the reaction CH3CH2CH2CH2* → CH3CH2CH2CH* + H* on Ru(10-15) was studied in optB88-vdW//rev-vdW-DF2 (remark: the same calculation in rev-vdW-DF2 missed its lab check), where its activation barrier from the adsorbed reactant equals 0.50 eV.
the dissociation of adsorbed MoOCl into adsorbed MoCl and O on O-precovered Mo(110) (10.7 O atoms per nm²) (1.12 nm² cell) was studied in optB88-vdW//rev-vdW-DF2 (remark: the same calculation in rev-vdW-DF2 missed its lab check on clean surfaces' barriers; the layer rearranges into a higher form than its reference, and a lower one may exist; the layer has a lower arrangement that the search missed; the barrier may be too high, as the path starts above the reactants' lowest state; the saddle has no imaginary mode on a rigid slab), where its activation barrier from the adsorbed reactant equals 1.11 eV.